Fe₃SI₄ (space group P1) / r2SCAN+U+rVV10 / compression modulus: 12 GPa
MnRu3Si4 (space group R3) / r²SCAN / compression modulus: 200 GPa
Mo₁₆Co₁₃Si₁₉ (space group Amm2) / r²SCAN / compression modulus: 269 GPa
TiNbMn₃Al (space group P6₃mc) / r²SCAN / compression modulus: 94 GPa
γ-FeO(OH) (space group Cmc2₁) / r2SCAN+U+rVV10 / compression modulus: 101 GPa; vs observed: FeO(OH) (phase not stated): bulk modulus 111 GPa
Mn₂CoGe (space group Cm) / r²SCAN / compression modulus: 89 GPa
perovskite BaZrS₃ (space group Pnma) / r²SCAN / compression modulus: 54 GPa
Cr₂GeO₅ (space group C2/c) / r²SCAN / compression modulus: 209 GPa